{"compound": "magnesia (MgO)", "system": "P substituting for O, M_tot = 2 μ_B at q = +1, M_tot = 1 μ_B at q = 0", "method": "HISS", "remark": "the carrier changes its orbital on the way; from an extrapolated curve; such barriers missed their lab check, and real ones can be far lower", "classical capture barrier from the configuration-coordinate curves (hole capture at charge 0) [eV]": 0.57}
{"compound": "SrTiO3/LaAlO3 superlattice (perovskite structure, (110) orientation)", "system": "2 and 2 cation planes in turn, stress-free, space group P2/m, pseudocubic axes a ≤ b, single domain at 0 K and fixed strain", "method": "r²SCAN+rVV10 with PBEsol's Born charges and ε∞", "remark": "this method missed its lab check; omits the quantum motion that keeps real SrTiO3 non-polar", "lowest principal static permittivity": 39.7, "middle principal static permittivity": 47.1, "highest principal static permittivity": 58.4}
{"compound": "NBN on Rh(211)", "method": "rev-vdW-DF2", "shortest bond from adsorbate N to surface Rh [Å]": 1.95, "shortest bond from adsorbate B to surface Rh [Å]": 2.17, "longest N-B bond length within the adsorbate [Å]": 1.45}
{"compound": "ionizing electron–Mo(CO)(NO) collision producing Mo(NO) + CO⁺ + 2e in the gas phase", "method": "B2GP-PLYP-D3(BJ)//ωB97X-D3(BJ)", "remark": "not checked against measurements; a ground state's spin is unsure; spin-contaminated", "thermochemical threshold energy at 0 K [eV]": 15.38}
{"compound": "amorphous In-Ga-Zn oxide (In:Ga:Zn = 2:1:1)", "system": "O atom (bonded to 3 In and 1 Zn; to 2 In and 1 Zn without the defect; 3.63 Å from the defect) at interstitial H (charge -1; as a hydroxyl; nearest metals In at 2.7 Å, In at 2.8 Å, In at 2.9 Å, Ga at 2.9 Å and Ga at 2.9 Å)", "method": "r²SCAN", "remark": "such values missed their lab check; a learned potential made the glass; metals trap two of the electrons, and in HSE06 such forms are almost never as stable as charge +1; includes a lasting rearrangement of the glass; the sign means little, as η is near 1", "quadrupole coupling C_Q of ¹⁷O [MHz]": 2.89, "field-gradient asymmetry η": 0.93}
{"compound": "gaseous Ni(guan)2", "system": "guan: N,N'-diisopropyl-2-dimethylamidoguanidinato", "method": "r²SCAN-D4//PBE0-D3(BJ)", "remark": "a ground state's spin is unsure", "energy of the triplet relative to the singlet [kJ/mol]": 23.5}
{"compound": "one Nb atom on free-standing monolayer 1H-MoSe2 with two neighbouring empty Se columns", "method": "RPBE on r²SCAN+rVV10 geometries", "remark": "not checked against measurements; leaving the opening costs more", "barrier to pass through the sheet from its deepest site [eV]": 0.87}
{"compound": "cubic ruthenium metal (Ru)", "space_group": "Fm-3m", "system": "Co solute atom at an Ru lattice site, coherent TB on (111),", "method": "r²SCAN", "remark": "not checked against measurements", "segregation energy (on the site nearest the fault plane, negative if bound) [eV]": 0.010, "segregation energy (on the lowest site near the fault, negative if bound) [eV]": -0.053}
{"compound": "Pbca Hf0.5Zr0.5O2 doped with 6.25% Sn on the cation sublattice plus 3.12% uncompensated vacancies on the O sublattice", "system": "fully relaxed Hf15Zr15Sn2O62 supercell, one special quasi-random structure", "method": "LDA", "remark": "not checked against measurements", "energy relative to the polar Pca21 phase [meV per formula unit]": -12.6}
{"compound": "CH3C(CH2)NC(CH3)NCCH2/δ-Ni2Si(100) (Ni-terminated, axes b < a < c)", "method": "detailed balance with unit sticking on rev-vdW-DF2", "remark": "this method missed its lab check on binding energies", "log10 of the desorption rate constant in s⁻¹ (200 °C)": -15.8, "log10 of the desorption rate constant in s⁻¹ (300 °C)": -9.3, "log10 of the desorption rate constant in s⁻¹ (400 °C)": -4.7}
{"compound": "outward diffusion of N at the Al/Ir-terminated IrAl(110) surface", "system": "2.0 N atoms/nm², from its most stable site 2.15 to 4.3 Å deep to that up to 2.15 Å deep", "method": "rev-vdW-DF2 + harmonic transition-state theory", "remark": "not checked against measurements; a whole plane shifted sideways, so it may depend on the slab's size", "log10 of the rate constant in s⁻¹ (200 °C)": 9.8, "log10 of the rate constant in s⁻¹ (300 °C)": 10.4, "log10 of the rate constant in s⁻¹ (400 °C)": 10.8}
{"compound": "t-Hf0.5Zr0.5O2:Al (P42/nmc) with 12.5% Al on the cation sublattice and 3.12% charge-compensating V_O on the O sublattice", "system": "in-plane lattice fixed to the polar phase's (111) plane at -2% biaxial strain, most stable orientation of this phase, one Hf14Zr14Al4O62 special quasirandom structure", "method": "PBEsol", "remark": "the same calculation in r2SCAN+rVV10 missed its lab check; the tetragonal cell is distorted, and is tetragonal only on average", "mean static permittivity (at fixed strain)": 25.8, "static permittivity normal to the film (at fixed strain, with its fourfold axis at about 55° to the film's normal)": 25.9, "lowest principal static permittivity (at fixed strain)": 21.4, "middle principal static permittivity (at fixed strain)": 25.4, "highest principal static permittivity (at fixed strain)": 30.7}